Relaxed structures from a DFT study of As on Ge's site at the 90° Shockley partial in Ge (Fd-3m)

They can include metastable forms and reference structures, such as a clean host or a free molecule. Learned potentials proposed many of the starting structures, and made any amorphous part.

The defect in the dipole's cell (AsGe575, net moment 1 μB), relaxed in r2SCAN:
576
Lattice="19.6666 -19.7399 -0.006 21.9507 19.7399 -0.0039 0 0 16.0607" pbc="T T T"
Ge 17.183 -13.564 0.036
Ge 24.105 -13.558 0.037
Ge 19.495 -12.74 0.029
Ge 26.371 -12.687 0.03
Ge 12.453 -10.29 0.026
Ge 7.801 -6.95 0.048
Ge 10.132 -6.044 0.044
Ge 32.075 3.503 0.048
Ge 32.072 6.032 0.032
Ge 34.404 6.943 0.036
Ge 27.413 9.456 -0.005
Ge 29.754 10.285 0.024
Ge 15.832 12.713 0.025
Ge 22.714 12.744 0.032
Ge 18.105 13.568 0.034
Ge 25.026 13.566 0.041
Ge 21.94 -16.856 0.089
Ge 17.286 -16.025 0.073
Ge 10.121 -3.52 0.068
Ge 33.158 -3.013 0.101
Ge 5.28 -2.87 0.107
Ge 36.928 2.873 0.082
Ge 9.04 3.032 0.115
Ge 4.541 3.729 0.095
Ge 18.01 16.02 0.087
Ge 24.925 16.027 0.083
Ge 20.278 16.865 0.087
Ge 39.611 -0.416 0.157
Ge 2.591 0.423 0.187
Ge 37.243 0.41 0.206
Ge 4.945 -0.409 0.26
Ge 32.664 -0.635 0.452
Ge 9.489 0.654 0.545
Ge 30.312 -0.65 1.524
Ge 11.862 0.671 1.493
Ge 16.44 -0.413 1.772
Ge 18.799 0.416 1.841
Ge 25.703 0.431 1.821
Ge 29.774 -10.221 1.943
Ge 32.085 -7.088 1.941
Ge 25.223 -6.989 1.949
Ge 20.658 -6.164 1.949
Ge 27.522 -6.185 1.928
Ge 20.765 -3.702 1.912
Ge 27.578 -3.747 1.895
Ge 13.727 -3.63 1.899
Ge 29.889 -3.035 1.877
Ge 16.129 -2.864 1.897
Ge 23.095 -2.859 1.907
Ge 23.359 -0.405 1.86
Ge 19.093 2.868 1.898
Ge 26.058 2.877 1.91
Ge 12.305 3.053 1.866
Ge 28.461 3.649 1.918
Ge 21.426 3.709 1.912
Ge 14.618 3.759 1.883
Ge 14.676 6.199 1.925
Ge 21.54 6.171 1.949
Ge 16.976 7.004 1.946
Ge 10.12 7.105 1.942
Ge 12.432 10.239 1.949
Ge 20.663 -13.564 2.043
Ge 15.994 -12.749 2.038
Ge 22.955 -12.732 2.038
Ge 15.969 -10.276 2.004
Ge 22.915 -10.277 1.995
Ge 18.298 -9.457 1.993
Ge 11.288 -9.427 2.035
Ge 25.205 -9.433 1.986
Ge 18.33 -6.991 1.955
Ge 11.303 -6.915 2.039
Ge 34.355 -6.238 2.035
Ge 13.661 -6.116 1.956
Ge 28.537 6.129 1.965
Ge 7.85 6.26 2.049
Ge 30.903 6.912 2.031
Ge 23.87 6.997 1.958
Ge 30.92 9.424 2.032
Ge 16.997 9.45 1.983
Ge 23.907 9.462 1.996
Ge 19.291 10.286 1.995
Ge 26.237 10.279 2.008
Ge 19.254 12.741 2.036
Ge 26.215 12.752 2.043
Ge 21.547 13.571 2.044
Ge 18.48 -16.851 2.089
Ge 20.771 -16.02 2.086
Ge 13.669 -13.591 2.053
Ge 6.59 -6.149 2.061
Ge 34.296 -3.807 2.093
Ge 6.512 -3.673 2.1
Ge 36.522 -2.885 2.093
Ge 8.829 -2.768 2.114
Ge 33.376 2.772 2.091
Ge 5.691 2.897 2.113
Ge 35.697 3.674 2.079
Ge 7.911 3.828 2.11
Ge 21.443 16.028 2.087
Ge 23.734 16.857 2.097
Ge 1.468 -0.42 2.181
Ge 36.146 -0.436 2.248
Ge 40.731 0.424 2.161
Ge 6.058 0.445 2.289
Ge 33.756 0.323 2.401
Ge 8.435 -0.324 2.48
Ge 12.925 -0.309 3.578
Ge 29.266 0.321 3.611
Ge 26.865 -0.412 3.777
Ge 15.322 0.428 3.754
Ge 28.628 -7.021 3.939
Ge 30.943 -6.317 3.936
Ge 30.947 -3.916 3.904
Ge 17.276 -3.699 3.913
Ge 24.213 -3.687 3.915
Ge 19.634 -2.873 3.916
Ge 26.53 -2.859 3.894
Ge 12.558 -2.761 3.898
Ge 19.91 -0.418 3.861
Ge 22.256 0.431 3.873
Ge 29.641 2.771 3.906
Ge 15.665 2.875 3.883
Ge 22.556 2.884 3.918
Ge 17.983 3.701 3.909
Ge 24.916 3.711 3.924
Ge 11.257 3.937 3.9
Ge 18.088 6.161 3.95
Ge 11.261 6.339 3.937
Ge 13.576 7.04 3.938
Ge 19.498 -12.737 4.045
Ge 26.372 -12.686 4.045
Ge 12.455 -10.285 4.041
Ge 19.462 -10.275 4.006
Ge 26.339 -10.252 3.998
Ge 14.794 -9.451 4.008
Ge 21.773 -9.446 3.998
Ge 28.628 -9.439 3.953
Ge 14.823 -6.966 3.969
Ge 21.802 -6.986 3.961
Ge 17.175 -6.166 3.957
Ge 24.112 -6.146 3.952
Ge 25.024 6.176 3.964
Ge 20.4 6.995 3.96
Ge 27.379 6.976 3.977
Ge 13.578 9.459 3.958
Ge 20.434 9.455 3.997
Ge 27.413 9.459 4.013
Ge 15.868 10.271 3.997
Ge 22.745 10.283 4.008
Ge 29.754 10.286 4.04
Ge 15.836 12.704 4.042
Ge 22.715 12.744 4.045
Ge 18.105 13.569 4.048
Ge 21.941 -16.855 4.101
Ge 17.291 -16.021 4.089
Ge 17.187 -13.56 4.051
Ge 24.107 -13.557 4.051
Ge 7.801 -6.949 4.064
Ge 10.132 -6.043 4.06
Ge 10.121 -3.519 4.083
Ge 33.167 -3.011 4.113
Ge 5.282 -2.87 4.119
Ge 36.935 2.877 4.099
Ge 9.039 3.032 4.13
Ge 32.086 3.522 4.067
Ge 4.542 3.73 4.108
Ge 32.077 6.045 4.051
Ge 34.409 6.95 4.052
Ge 25.027 13.566 4.055
Ge 18.008 16.022 4.096
Ge 24.927 16.027 4.095
Ge 20.278 16.865 4.101
Ge 39.628 -0.414 4.179
Ge 2.594 0.424 4.19
Ge 37.268 0.416 4.23
Ge 4.947 -0.409 4.268
Ge 32.717 -0.63 4.519
Ge 9.488 0.654 4.561
Ge 30.355 -0.648 5.537
Ge 11.86 0.671 5.51
Ge 16.438 -0.413 5.789
Ge 25.761 0.424 5.815
Ge 27.529 -6.177 5.943
Ge 20.772 -3.698 5.926
Ge 27.589 -3.737 5.907
Ge 13.726 -3.629 5.915
Ge 29.903 -3.03 5.89
Ge 16.128 -2.863 5.913
Ge 23.105 -2.855 5.92
Ge 23.397 -0.403 5.864
Ge 18.796 0.417 5.86
Ge 19.092 2.87 5.914
Ge 26.072 2.874 5.921
Ge 12.305 3.053 5.883
Ge 28.477 3.638 5.924
Ge 21.425 3.711 5.929
Ge 14.617 3.76 5.899
Ge 14.676 6.2 5.942
Ge 15.972 -10.272 6.019
Ge 22.919 -10.272 6.01
Ge 29.775 -10.218 5.958
Ge 18.301 -9.454 6.009
Ge 25.209 -9.428 6.001
Ge 32.086 -7.081 5.955
Ge 18.333 -6.988 5.969
Ge 25.229 -6.983 5.964
Ge 20.663 -6.161 5.963
Ge 34.36 -6.24 6.049
Ge 13.662 -6.115 5.972
Ge 28.544 6.122 5.976
Ge 21.539 6.173 5.965
Ge 30.905 6.916 6.049
Ge 16.976 7.004 5.963
Ge 23.869 6.999 5.975
Ge 10.12 7.107 5.957
Ge 16.998 9.45 6.001
Ge 30.921 9.427 6.049
Ge 23.907 9.464 6.012
Ge 12.432 10.244 5.964
Ge 19.292 10.285 6.009
Ge 26.237 10.281 6.024
Ge 19.258 12.739 6.047
Ge 18.489 -16.847 6.102
Ge 20.779 -16.016 6.1
Ge 13.674 -13.585 6.068
Ge 20.668 -13.56 6.058
Ge 16 -12.745 6.054
Ge 22.959 -12.728 6.053
Ge 11.289 -9.425 6.051
Ge 11.303 -6.914 6.055
Ge 6.589 -6.147 6.076
Ge 34.304 -3.809 6.103
Ge 6.511 -3.671 6.115
Ge 36.53 -2.886 6.108
Ge 8.828 -2.768 6.13
Ge 33.388 2.779 6.109
Ge 5.689 2.898 6.128
Ge 35.707 3.681 6.094
Ge 7.91 3.829 6.125
Ge 7.85 6.261 6.064
Ge 26.214 12.754 6.059
Ge 21.551 13.569 6.057
Ge 21.449 16.025 6.097
Ge 23.739 16.856 6.109
Ge 1.491 -0.418 6.191
Ge 40.767 0.431 6.166
Ge 36.176 -0.433 6.269
Ge 6.052 0.445 6.303
Ge 8.432 -0.324 6.495
Ge 33.796 0.338 6.457
Ge 12.923 -0.31 7.593
Ge 29.305 0.315 7.645
Ge 26.895 -0.411 7.796
Ge 15.319 0.428 7.77
Ge 30.954 -3.907 7.924
Ge 17.279 -3.698 7.927
Ge 24.221 -3.682 7.93
Ge 19.639 -2.872 7.929
Ge 26.541 -2.855 7.909
Ge 12.557 -2.761 7.914
Ge 19.924 -0.417 7.87
Ge 22.279 0.428 7.877
Ge 29.652 2.77 7.922
Ge 15.665 2.874 7.898
Ge 22.562 2.883 7.931
Ge 17.983 3.701 7.925
Ge 24.923 3.706 7.935
Ge 11.257 3.939 7.915
Ge 19.466 -10.272 8.021
Ge 26.341 -10.249 8.013
Ge 14.795 -9.449 8.023
Ge 21.777 -9.442 8.013
Ge 28.63 -9.434 7.969
Ge 14.824 -6.964 7.984
Ge 21.806 -6.982 7.975
Ge 28.632 -7.015 7.955
Ge 30.947 -6.309 7.952
Ge 17.177 -6.164 7.972
Ge 24.117 -6.141 7.967
Ge 18.088 6.16 7.966
Ge 25.027 6.173 7.976
Ge 11.261 6.341 7.953
Ge 13.575 7.045 7.954
Ge 20.399 6.997 7.976
Ge 27.382 6.971 7.988
Ge 13.578 9.465 7.974
Ge 20.434 9.457 8.013
Ge 27.414 9.456 8.026
Ge 15.868 10.274 8.015
Ge 22.745 10.284 8.024
Ge 21.941 -16.854 8.118
Ge 17.303 -16.015 8.103
Ge 17.194 -13.555 8.066
Ge 24.108 -13.555 8.067
Ge 19.504 -12.733 8.06
Ge 26.374 -12.683 8.06
Ge 12.457 -10.283 8.057
Ge 7.8 -6.947 8.079
Ge 10.131 -6.042 8.075
Ge 10.12 -3.519 8.099
Ge 33.179 -3.008 8.12
Ge 5.281 -2.869 8.136
Ge 36.949 2.884 8.11
Ge 9.039 3.033 8.145
Ge 32.096 3.522 8.083
Ge 4.543 3.732 8.125
Ge 32.081 6.046 8.068
Ge 34.413 6.952 8.068
Ge 29.753 10.288 8.055
Ge 15.838 12.71 8.059
Ge 22.715 12.745 8.061
Ge 18.112 13.564 8.06
Ge 25.026 13.567 8.071
Ge 18.023 16.013 8.102
Ge 24.926 16.028 8.112
Ge 20.29 16.862 8.112
Ge 39.674 -0.413 8.178
Ge 2.593 0.424 8.212
Ge 37.338 0.431 8.215
Ge 4.946 -0.408 8.287
Ge 32.748 -0.629 8.548
Ge 9.485 0.655 8.576
Ge 11.858 0.671 9.525
Ge 30.387 -0.629 9.601
Ge 16.441 -0.413 9.801
Ge 25.774 0.42 9.832
Ge 20.774 -3.698 9.94
Ge 27.596 -3.73 9.926
Ge 13.727 -3.629 9.93
Ge 29.91 -3.012 9.908
Ge 16.129 -2.863 9.927
Ge 23.108 -2.854 9.934
Ge 23.405 -0.403 9.879
Ge 18.8 0.416 9.867
Ge 19.094 2.869 9.928
Ge 26.075 2.871 9.935
Ge 12.304 3.053 9.897
Ge 28.479 3.635 9.938
Ge 21.428 3.71 9.94
Ge 14.617 3.759 9.913
Ge 15.974 -10.271 10.034
Ge 22.92 -10.271 10.026
Ge 29.777 -10.213 9.974
Ge 18.303 -9.453 10.023
Ge 25.211 -9.426 10.017
Ge 32.086 -7.069 9.974
Ge 18.334 -6.987 9.984
Ge 25.232 -6.98 9.98
Ge 20.664 -6.16 9.978
Ge 27.532 -6.17 9.959
Ge 13.662 -6.115 9.987
Ge 28.545 6.121 9.991
Ge 14.676 6.199 9.956
Ge 21.54 6.172 9.978
Ge 16.976 7.003 9.978
Ge 23.871 6.997 9.988
Ge 10.121 7.111 9.972
Ge 16.999 9.449 10.017
Ge 23.907 9.462 10.026
Ge 12.433 10.253 9.981
Ge 19.292 10.285 10.026
Ge 26.237 10.279 10.037
Ge 18.488 -16.848 10.121
Ge 20.778 -16.017 10.118
Ge 13.679 -13.584 10.082
Ge 20.668 -13.56 10.074
Ge 16.003 -12.744 10.068
Ge 22.96 -12.727 10.068
Ge 11.289 -9.424 10.066
Ge 11.303 -6.914 10.07
Ge 34.362 -6.231 10.069
Ge 6.589 -6.147 10.092
Ge 34.317 -3.796 10.111
Ge 6.51 -3.671 10.131
Ge 36.555 -2.898 10.115
Ge 8.828 -2.768 10.145
Ge 33.405 2.772 10.123
Ge 5.69 2.899 10.144
Ge 35.718 3.682 10.109
Ge 7.911 3.831 10.141
Ge 7.852 6.263 10.08
Ge 30.904 6.919 10.061
Ge 30.92 9.429 10.063
Ge 19.258 12.739 10.065
Ge 26.214 12.753 10.073
Ge 21.551 13.57 10.075
Ge 21.448 16.026 10.116
Ge 23.738 16.857 10.127
Ge 1.485 -0.418 10.215
Ge 36.288 -0.442 10.242
Ge 40.758 0.429 10.196
Ge 6.053 0.446 10.321
Ge 33.955 0.341 10.397
Ge 8.431 -0.324 10.512
Ge 12.925 -0.31 11.607
Ge 29.297 0.316 11.692
Ge 26.888 -0.413 11.831
Ge 15.322 0.427 11.783
Ge 30.952 -3.878 11.946
Ge 17.279 -3.699 11.941
Ge 24.219 -3.685 11.946
Ge 19.638 -2.873 11.942
Ge 26.539 -2.857 11.928
Ge 12.558 -2.761 11.928
Ge 19.919 -0.418 11.88
Ge 22.271 0.428 11.885
Ge 29.639 2.771 11.944
Ge 15.666 2.874 11.912
Ge 22.56 2.883 11.944
Ge 17.984 3.7 11.938
Ge 24.921 3.707 11.946
Ge 11.257 3.938 11.93
Ge 19.464 -10.274 12.036
Ge 26.343 -10.245 12.029
Ge 14.794 -9.451 12.037
Ge 21.774 -9.445 12.028
Ge 28.633 -9.428 11.984
Ge 14.823 -6.966 11.999
Ge 21.804 -6.984 11.99
Ge 28.635 -7.006 11.972
Ge 30.95 -6.289 11.973
Ge 17.176 -6.166 11.986
Ge 24.114 -6.143 11.982
Ge 18.089 6.159 11.98
Ge 25.027 6.173 11.99
Ge 11.261 6.34 11.967
Ge 13.576 7.042 11.967
Ge 20.4 6.996 11.99
Ge 27.381 6.971 12.002
Ge 13.578 9.461 11.987
Ge 20.434 9.456 12.029
Ge 27.413 9.455 12.04
Ge 15.868 10.272 12.029
Ge 22.746 10.283 12.038
Ge 21.941 -16.854 12.135
Ge 17.296 -16.021 12.121
Ge 17.189 -13.56 12.082
Ge 24.109 -13.554 12.083
Ge 19.5 -12.736 12.076
Ge 26.375 -12.681 12.075
Ge 12.456 -10.286 12.071
Ge 7.8 -6.948 12.095
Ge 10.131 -6.043 12.09
Ge 10.12 -3.519 12.114
Ge 33.194 -3.001 12.139
Ge 36.941 2.876 12.13
Ge 32.083 3.519 12.085
Ge 4.543 3.732 12.141
Ge 32.079 6.043 12.075
Ge 34.411 6.948 12.081
Ge 29.753 10.287 12.071
Ge 15.838 12.708 12.075
Ge 22.714 12.745 12.077
Ge 18.11 13.563 12.08
Ge 25.026 13.566 12.087
Ge 18.018 16.012 12.127
Ge 24.925 16.028 12.128
Ge 20.286 16.862 12.133
Ge 5.28 -2.869 12.152
Ge 39.654 -0.415 12.213
Ge 2.591 0.424 12.233
Ge 9.039 3.033 12.161
Ge 4.945 -0.408 12.305
Ge 37.307 0.419 12.265
As 32.688 -0.592 12.383
Ge 9.487 0.654 12.591
Ge 11.86 0.671 13.539
Ge 30.264 -0.622 13.716
Ge 16.442 -0.414 13.815
Ge 25.735 0.425 13.843
Ge 27.578 -3.745 13.946
Ge 13.727 -3.63 13.944
Ge 29.892 -3.023 13.943
Ge 16.129 -2.863 13.942
Ge 23.101 -2.857 13.949
Ge 23.379 -0.404 13.891
Ge 18.8 0.415 13.882
Ge 19.094 2.868 13.942
Ge 12.305 3.053 13.912
Ge 14.618 3.758 13.928
Ge 15.969 -10.278 14.049
Ge 22.915 -10.276 14.041
Ge 29.775 -10.217 13.988
Ge 18.298 -9.458 14.039
Ge 25.205 -9.432 14.032
Ge 32.083 -7.08 13.985
Ge 18.331 -6.991 13.999
Ge 25.222 -6.989 13.995
Ge 20.66 -6.163 13.993
Ge 27.521 -6.182 13.977
Ge 13.662 -6.116 14.002
Ge 20.769 -3.701 13.955
Ge 26.065 2.872 13.951
Ge 28.468 3.64 13.956
Ge 21.427 3.709 13.955
Ge 28.541 6.123 14.006
Ge 14.677 6.198 13.97
Ge 21.54 6.171 13.994
Ge 16.977 7.002 13.993
Ge 23.871 6.997 14.003
Ge 10.12 7.108 13.986
Ge 16.998 9.448 14.031
Ge 23.907 9.462 14.041
Ge 12.432 10.244 13.992
Ge 19.292 10.285 14.042
Ge 18.485 -16.85 14.137
Ge 20.775 -16.019 14.134
Ge 13.667 -13.597 14.098
Ge 20.664 -13.563 14.09
Ge 15.993 -12.753 14.083
Ge 22.956 -12.731 14.083
Ge 11.288 -9.427 14.08
Ge 11.303 -6.916 14.085
Ge 34.352 -6.229 14.075
Ge 6.589 -6.148 14.108
Ge 34.307 -3.793 14.148
Ge 6.51 -3.672 14.146
Ge 36.539 -2.893 14.137
Ge 33.365 2.763 14.12
Ge 35.692 3.665 14.122
Ge 7.851 6.261 14.095
Ge 30.904 6.911 14.075
Ge 30.92 9.423 14.077
Ge 26.237 10.279 14.052
Ge 19.256 12.739 14.084
Ge 26.214 12.752 14.089
Ge 21.55 13.569 14.091
Ge 21.445 16.026 14.134
Ge 23.735 16.856 14.144
Ge 8.828 -2.768 14.161
Ge 1.48 -0.419 14.235
Ge 40.751 0.427 14.219
Ge 5.69 2.898 14.159
Ge 7.91 3.829 14.156
Ge 36.152 -0.449 14.263
Ge 6.053 0.445 14.337
Ge 33.752 0.304 14.408
Ge 8.432 -0.324 14.527
Ge 12.926 -0.31 15.622
Ge 29.149 0.34 15.721
Ge 15.324 0.427 15.798
Ge 26.519 -2.866 15.946
Ge 12.558 -2.761 15.943
Ge 19.914 -0.418 15.899
Ge 26.79 -0.415 15.858
Ge 22.264 0.428 15.906
Ge 15.666 2.874 15.927
Ge 11.257 3.938 15.944
Ge 26.337 -10.254 16.044
Ge 21.77 -9.449 16.043
Ge 28.626 -9.443 15.999
Ge 14.822 -6.968 16.014
Ge 21.798 -6.989 16.006
Ge 28.624 -7.026 15.986
Ge 30.94 -6.327 15.985
Ge 17.175 -6.167 16.002
Ge 24.107 -6.15 15.999
Ge 30.943 -3.929 15.959
Ge 17.277 -3.7 15.956
Ge 24.204 -3.693 15.963
Ge 19.636 -2.874 15.959
Ge 29.615 2.774 15.967
Ge 22.557 2.882 15.961
Ge 17.984 3.699 15.954
Ge 24.916 3.708 15.964
Ge 18.089 6.159 15.995
Ge 25.025 6.174 16.006
Ge 11.261 6.34 15.982
Ge 13.576 7.042 15.982
Ge 20.4 6.995 16.006
Ge 27.38 6.974 16.018
Ge 13.577 9.461 16.002
Ge 20.434 9.455 16.044
Ge 15.866 10.276 16.041
Ge 19.46 -10.278 16.052
Ge 14.792 -9.454 16.053
Ge 22.745 10.282 16.054
